DFT results

RbAuCO$_3$ [Cmmm, No. 65] / HSE06+D3 / total magnetic moment per atom 0.00 Bohr magnetons per atom
NdP5 [P21/m] / DFT (r2SCAN) (remark: 4f moments left out) / total magnetic moment per atom 0.00 Bohr magnetons per atom
Fe$_2$O$_2$(CO$_3$) [Cmm2, No. 35] / DFT (PBE) / total magnetic moment per atom 0.00 Bohr magnetons per atom
CsMn$_2$SbO [I4mm, No. 107] / r2SCAN+rVV10 / total magnetic moment per atom 0.00 Bohr magnetons per atom